First-principles data

| Compound | Space group | Theory | Shear modulus [GPa] | Young's modulus [GPa] |
|---|---|---|---|---|
| SrLaNiRuO6 | Pc | r2SCAN+rVV10 | 72 | 189 |